compound & system & theory & zero-point correction to the barrier height measured from the adsorbed reactants [eV] & change in zero-point energy from the separated reactants to the transition state [eV] & ZPE correction to the pre-reaction adsorption energy [eV] & change in zero-point energy from isolated reactants to isolated products [eV] \\
\hline
α-cristobalite SiO₂(101) with a single-silanol density of 4.9 nm⁻² & reaction O-H* + AlBr3 → O-AlBr2* + HBr (first ligand exchange), simulation box cross-sectional area: 1.63 nm2 & r2SCAN+rVV10 & -0.01 & 0.02 & 0.03 & -0.09 \\